Simulation summary

## SiO<sub>2</sub>(101) (α-cristobalite, 4.9 single silanols/nm²), reaction La-O-H* + LaCp3 → La-O-La(C5H5)2* + CpH (next cycle's ligand exchange; following O-H* + LaCp3 → O-La(C5H5)2* + CpH and then O-La(C5H5)2* + H2O → O-La(C5H5)(OH)* + CpH and then O-La(C5H5)(OH)* + H2O → O-La(OH)2* + CpH; the grafted La is bonded to two O and two OH of the surface), 1.63 nm² supercell
r2SCAN+rVV10 results
remark: this method missed its lab check on barriers; a higher saddle may lie on the way; the reference surface relaxed to a lower form; the starting fragment isn't quite the equation's
activation energy E<sub>a</sub> measured from the adsorbed state: 0.95 eV
E<sub>TS</sub> relative to the separated reactants: -0.77 eV
ΔE‡_rev (adsorbed products → TS): 0.53 eV

## clean (001) surface of germanium with 2×1 periodicity, reaction SnCl2(g) → SnCl2* (addition to dangling bonds; the Sn atom bridges the two sites) at neighbouring atoms of two dimers in one row (bare Ge and bare Ge), 2.56 nm² surface cell
RPBE//r2SCAN+rVV10 results
remark: r2SCAN+rVV10 missed its lab check on barriers; a barrierless path may exist; a lower path may exist; the saddle may be that of another motion
E<sub>a</sub> from the adsorbed state: 0.35 eV
transition state energy with respect to the isolated reactants: -0.69 eV

## β-Si<sub>3</sub>N<sub>4</sub>(0001) with F and NH coverages of 6.0 and 6.0 nm⁻², etch step (*N)SiF3 + HF(g) → *NH + SiF4(g) (HF breaking the last Si-N back bond; once the site has reacted with 2 HF), 1.50 nm² surface cell
rev-vdW-DF2//r2SCAN+rVV10 results
remark: r2SCAN+rVV10 missed its lab check on barriers
E<sub>a</sub> (from the adsorbed state): 1.07 eV
barrier height relative to the separated reactants: 0.77 eV
ΔE‡_rev (adsorbed products → TS): 1.76 eV

## slab of Si(110) whose top-layer atoms are each capped with one H, etch step (*Si)(*SiH)2Si• + C2F6(g) → (*Si)(*SiH)2SiF + CF3(CF2)(g) (the dangling bond taking F from C2F6), 1.25 nm² surface cell
r2SCAN+rVV10 results
remark: this method missed its lab check on barriers; semilocal DFT tends to lower or remove radicals' barriers
E<sub>a</sub> (from the adsorbed state): 1.07 eV
barrier height relative to the separated reactants: 0.89 eV
ΔE‡_rev (adsorbed products → TS): 1.62 eV
overall E<sub>a</sub> (max. rise from any state to a later one, incl. desorption): 1.07 eV

## GaN(10-10), with one NH2 on each top Ga and one H on each top N, etch step *Ga + *NH2 + HF(g) + NH3(g) → *Ga-F + NH3(g) + NH3(g) (HF turning NH2 into NH3, with NH3 as the proton's relay), 0.99 nm² cell
RPBE//r2SCAN+rVV10 results
remark: not checked against measurements; a barrierless path may exist; a higher saddle may lie on the way; the saddle covers only a later part of the step
ΔE‡ relative to the initial state of the path: 0.61 eV
barrier height relative to the separated reactants: -0.13 eV
overall E<sub>a</sub> (max. rise from any state to a later one, incl. desorption): 0.63 eV

## fluorinated α-Al<sub>2</sub>O<sub>3</sub>(1-102) with 8.2 terminal and 8.2 bridging F per nm², etch step *AlF + *O + HF(g) + HF(g) → *AlF-F + *O-H + HF(g), where F is shared with Al (HF splitting its H-F bond over AlF and O, with a second HF as the proton's relay), at a site with one Al that starts bonded to O at 1.83, O at 1.85, O at 1.88, O at 1.94, O at 2.00 and F at 1.93 Å, 1.22 nm² cell
r2SCAN+rVV10 results
remark: not checked against measurements; a barrierless path may exist; a higher saddle may lie on the way; the barrier may be largely the molecule's release from another site; the saddle covers only a later part of the step; the surface is metastable, as it has a lower form
E<sub>a</sub> (from the adsorbed state): 2.48 eV
barrier height relative to the separated reactants: 0.17 eV